Simulation summary

compound, space group, method, elastic Debye temperature [K]
Li3Sr3P2Sb, P-62m, PBEsol, 339.6
CdSTe3Zn3, #160, LDA, 228.8